Calculated properties

compound	space group	case	method	remark	result
Si(111) with singly terminated top-layer atoms (0.9 per nm² carrying F instead of H, any others keeping H)	-	recoil ejection of F from the surface, topmost F, bonded to 1 surface Si atom, initial velocity along the outward normal, 1.15 nm² supercell, T = 0 K	r2SCAN molecular dynamics	this method missed its lab check on differences between elements' cohesive energies	threshold recoil energy 6.50 eV; ratio of the threshold recoil energy to the frozen-atom removal energy 1.12
gaseous SiMe(OH)3	-	name: trihydroxy(methyl)silane	binary-encounter-Bethe (BEB) theory on Hartree-Fock orbitals with an ωB97M-V threshold	not checked against measurements	total electron-impact ionization cross section at 100 eV 10.3 Å²; total electron-impact ionization cross section at 200 eV 8.64 Å²; total electron-impact ionization cross section at 500 eV 5.30 Å²; total electron-impact ionization cross section at 1000 eV 3.27 Å²
the gas-phase ligand exchange ScBr3 + Al(CH3)3 → Sc(CH3)Br2 + Al(CH3)2Br	-	-	PW6B95-D3(BJ)//ωB97X-D3(BJ)	not checked against measurements	reaction enthalpy at 298 K 46.1 kJ/mol
gas-phase reaction SiH2Br2 → SiHBr2 + H	-	-	ωB97M(2)//PBE0-D3(BJ)	not checked against measurements	reaction enthalpy at 298 K 377.6 kJ/mol
gas-phase reaction InH2(NH2) → InH(NH2) + H	-	-	r2SCAN-D4//PBE0-D3(BJ)	not checked against measurements	bond dissociation enthalpy at 298 K 290.8 kJ/mol
TiN(100) (clean surface)	-	reaction Ru(tmm)(CO)3 → Ru(tmm)(CO)2* + CO* (Ru(tmm)(CO)3 = tricarbonyl(trimethylenemethane)ruthenium) at a full inhibitor layer of butanal (bound by butanal → C4H7O* + ½ H2; 5.6 per nm²), less one molecule per cell,, supercell area of 1.78 nm²	rev-vdW-DF2//r2SCAN+rVV10	not checked against measurements	transition-state energy (relative to the separated reactants) 2.30 eV; activation barrier (from the adsorbed state) 2.61 eV; shift of the transition-state energy by the inhibitor (inhibited less uninhibited surface, each at its best site) 2.60 eV; reaction energy (from the separated reactants to the adsorbed products) 0.81 eV
4H-SiC(000-1) with bilayer-height steps and H termination away from the reaction site	-	reaction Br* + H* → HBr(g) (recombinative desorption) at an atom of a step's edge and the lower terrace's nearest (Si-Br and C-H), surface supercell of 2.62 nm²	r2SCAN+rVV10	-	zero-point correction to the activation barrier -0.19 eV
B-substituted Al0.75Sc0.25N in the layered hexagonal phase, kept flat, with B at 8.33% cation-site occupancy	-	stress-free, Al32Sc12B4N48 SQS supercell, one configuration	r2SCAN+rVV10	-	effective coordination number of Al 4.2; mean bond length of Al 1.941 Å; effective coordination number of B 3.0; mean bond length of B 1.525 Å; effective coordination number of Sc 4.7; mean bond length of Sc 2.103 Å
amorphous form of InGaZnO4	-	O atom (bonded to 3 In; 3.17 Å from the defect) at an O vacancy (charge +2; the missing O was bonded to 3 In and 1 Zn; nearest metals In at 2.1 Å, Zn at 2.2 Å, In at 2.4 Å, In at 2.9 Å and Ga at 3.0 Å)	r2SCAN	such values missed their lab check; a learned potential made the glass	quadrupole coupling C_Q of ¹⁷O 5.75 MHz; field-gradient asymmetry η 0.10
gaseous TaF(OH)⁺	-	triplet, cation of: fluoro(hydroxo)tantalum	B2GP-PLYP-D3(BJ)//ωB97X-D3(BJ)	the singlet is spin-contaminated, so the true gap is probably about twice this	electronic energy of the singlet relative to the triplet 0.16 eV
polar Pca2₁ phase of Hf0.5Zr0.5O2 with 6.25 cat.% Ce	-	uniform switching through the tetragonal structure, (001) film, ε_biax = 0%, one quasirandom Hf15Zr15Ce2O64 cell	r2SCAN+rVV10	-	mean travel of the anions relative to the cations 0.557 Å; effective charge of an anion over its travel -1.95 e
Pca2_1 Hf0.5Zr0.5O2 (111) slab in vacuum (5 cation layers)	-	polar c axis, alternating Hf/Zr planes, 4 × (O → 2 F) per 45 Å² surface cell on each side	r2SCAN+rVV10	not checked against measurements	mean cation Bader charge in cation layer 1 (counted from the polarization's positive face) 2.73 e; mean cation Bader charge in cation layer 2 (counted from the polarization's positive face) 2.68 e; mean cation Bader charge in cation layer 3 (counted from the polarization's positive face) 2.67 e; mean cation Bader charge in cation layer 4 (counted from the polarization's positive face) 2.68 e; mean cation Bader charge in cation layer 5 (counted from the polarization's positive face) 2.75 e
clean ruthenium (0001) surface	-	reaction Ru(cymene)(chd) → C16H21Ru* + H* (by C-H scission; Ru(cymene)(chd) = (1,3-cyclohexadiene)(p-cymene)ruthenium) at a full inhibitor layer of acetylacetone (enol) (bound by Hacac → C5H7O2* + ½ H2; 2.5 per nm²), less one molecule per cell,, 1.57 nm² periodic slab, gas held at 10 Pa	transition-state theory on rev-vdW-DF2//r2SCAN+rVV10	not checked against measurements; a spectator ligand has slipped on or left its metal; other bonds change too; the top may be a constrained point on the way into the layer; with estimated vibrations	log10 of the reverse rate constant in s⁻¹ (250 °C) 7.9
gaseous RuBr2(CO)3	-	name: dibromotricarbonylruthenium	ωB97X-D3(BJ)	-	zero-point energy 0.763 eV
single adatom of Cu at a step of type A (square microfacet) on Rh(111)	-	-	transition-state theory on r2SCAN+rVV10 with PBEsol's prefactor	this method missed its lab check on barriers; the slab's magnetism may be an artefact	rate per path of hopping on the terrace (25 °C) 1.9e+10 s⁻¹; rate per path of hopping on the terrace (100 °C) 4.9e+10 s⁻¹
reaction of H3O⁺(aq) with the low-k SiOCH model cluster Si(OH)F2-CH3 that hydrolyzes the Si–C bond	-	3 extra explicit H2O, [etchant] = 1 M, associative pathway	r2SCAN-D4/SMD//B3LYP-D4	this method missed its lab check; in ωB97M-V/SMD it lies below a neighboring minimum, so is no barrier from that side; probably too high, as the hydronium must stay beside the bond	Gibbs energy of the first transition state relative to the separated reactants (Si-O forms and H transfer, 25 °C) 61.4 kJ/mol
gaseous TiH3Cl	-	name: chlorotrihydridotitanium	r2SCAN-D4//ωB97X-D3(BJ)	not checked against measurements	vertical ionization energy 11.12 eV; adiabatic ionization energy (the cation is rearranged) 7.85 eV; vertical electron affinity 1.38 eV; adiabatic electron affinity 1.79 eV; anion vertical detachment energy 2.03 eV
metathesis reaction MoOCl4 + AlH(CH3)2 → MoH(O)Cl3 + Al(CH3)2Cl in the gas phase	-	-	PW6B95-D3(BJ)//ωB97X-D3(BJ)	not checked against measurements	reaction enthalpy at 298 K -117.0 kJ/mol
N on O's site in amorphous In-Ga-Zn oxide (In:Ga:Zn = 3:2:1)	-	at an O site originally bonded to Ga at 1.85 Å, Ga at 1.97 Å, In at 2.25 Å, In at 2.63 Å, Fermi level at the conduction band minimum, against ½N2 and ½O2	HISS	a learned potential made the glass; not checked against measurements, and a related check on crystals missed; one site in one model	formation energy (charge +1) 6.46 eV
C_Se adjacent to V_Se in the same Se plane, free-standing 2H-WSe2 single layer	-	-	HSE06	a lower bound, as the guest's own compounds aren't counted; not checked against measurements	formation energy when neutral (W-rich, with C from graphite) 4.32 eV; formation energy when neutral (Se-rich, with C from graphite) 6.26 eV
porous organosilicate glass (SiCOH) with a CH3:Si ratio of 2:3 (Si27C18O45H54 model)	-	reaction Si-O + H2 → Si-H + H-O of one molecule with one Si-O bond, at a typical Si–O–Si linkage of 139°, breaking bond 1.62 Å, target Si bonded to 3 O and 1 C, leaving O to 2 Si	r2SCAN+rVV10	the glass is a bond-switching model	zero-point correction to the energy of the molecule beside the bond before it reacts (relative to the free gas and the empty glass) 0.03 eV; zero-point correction to the transition-state energy (relative to the free gas and the empty glass) 0.13 eV; zero-point correction to the reaction energy (from the free gas and the empty glass) 0.24 eV
clean copper (111) surface	-	reaction [C6H5S]* + Ru(tmm)(CO)3 → [C6H5S]Ru(tmm)(CO)2* + CO (Ru(tmm)(CO)3 = tricarbonyl(trimethylenemethane)ruthenium) at a full inhibitor layer of benzenethiol (bound by PhSH → C6H5S* + ½ H2; 5.4 per nm²), 1.48 nm² periodic slab, gas held at 10 Pa	transition-state theory on optB88-vdW//r2SCAN+rVV10	not checked against measurements; from a constrained structure, not a true saddle; with estimated vibrations	log10 of the rate constant of the reaction from the adsorbed state in s⁻¹ (250 °C) -80.2
cubic Sr2Rh	Fm-3m	r2SCAN lattice parameters and atomic positions	HSE06 + Boltzmann transport with a constant mean free path	the same calculation in r2SCAN missed its lab check; the lattice has imaginary phonons at 295 K in one or more functionals	apparent carrier density from the size of the mean Hall coefficient at 295 K 7.61 ×10²² cm⁻³; Hall mobility at 295 K per nm of mean free path 0.485 cm²/(V s)
amorphous As2Se3 network	-	reaction As-Se + H2O → As-OH + H-Se of one molecule with one As-Se bond, for one representative 2.43 Å As–Se bond, attacked As coordinated by 3 Se, leaving Se by 2 As, As–Se–As angle 98°	r2SCAN+rVV10	not checked against measurements; a learned potential made the glass	energy of the molecule beside the bond before it reacts (relative to the free gas and the empty glass) -0.30 eV